{"formula": "La2Cu0.75Pd0.25O4", "sg": "I4/mmm", "case": "random alloy", "xc": "r²SCAN", "mean sizes of spin moments in atomic spheres (Cu) [μB]": 0.48}